First-principles data

* AgAs$_{2}$ (P2$_{1}$/c): r2SCAN+D3(BJ) volume 22.3 Å³/atom
* Pt$_{5}$V$_{4}$Nb (P4/mmm): DFT (r2SCAN) volume 14.4 Å³/atom
* OsHfAs (P-62m): DFT (r2SCAN) volume 16.2 Å³/atom
* Fe$_{4}$YSi$_{2}$ (P4$_{2}$/mnm): PET-OMat-S (machine-learned potential) volume 13.3 Å³/atom
* BiS$_{2}$ (C2/m): HSE06+D3 volume 24.1 Å³/atom
* CrWNb$_{2}$C$_{2}$ (P4mm): DFT (r2SCAN) volume 12.3 Å³/atom
* ordered Hf$_{1.5}$Ti$_{0.5}$IrAl$_{8}$ (I4mm): r2SCAN+D3(BJ)-ATM volume 16.4 Å³/atom
* PtZr$_{5}$ (Cmmm): DFT (r2SCAN) volume 21.3 Å³/atom
* Ba$_{2}$TeH$_{2}$ (I4/mmm): PET-OMAD-S (machine-learned potential) volume 25.7 Å³/atom
* KAg3ZrSe4 (P-43m): LAK volume 32.0 Å³/atom
* AgAl4InSe8 (P-42m): DFT (r2SCAN) volume 25.7 Å³/atom
* Ni$_{3}$PtMn$_{2}$ (P2/m): MACE-MPA-0 (machine-learned potential) volume 12.8 Å³/atom